At the LDA level, the (100) surface of LaSbTe (space group P4/nmm) (10.9 Å film) (remark: doubtful: it includes the strain energy of another functional's geometry) shows a specific surface energy of 1.02 J m⁻². At the PBEsol level, a sheet of Sc2Ge2S5 shows a VBM depth below vacuum of 5.94 eV. According to HSE06@PBE, PtZrSi(110) (space group F-43m) (film thickness 10.7 Å) (remark: doubtful: the step to a band edge, which was taken from another method's bands, may not hold here) has a calculated direct band gap of 0.487 eV. At the PBE level, Mg2STe(010) (space group Cm) (film thickness 6.5 Å) shows a VBM depth below vacuum of 5.58 eV. According to PBEsol, PdTiSi2(100) (space group Pmn21) (film thickness 7.8 Å) has an E_vac − EF of 4.48 eV. According to PBEsol, neutral interstitial sulfur in PbYPS (space group P4/mmm) (32 atoms/cell) has a largest atomic shift in the host crystal of 0.425 Å. According to PBEsol, the (11-20) surface of Nb2CN (space group P3m1) (6.5 Å film) has an average DOS within approximately ±0.2 eV of the Fermi level of 0.545 states/eV per atom. According to revPBE+D3(BJ), Ga2NAs (space group P-4m2) has a volume of 16.6 Å³/atom.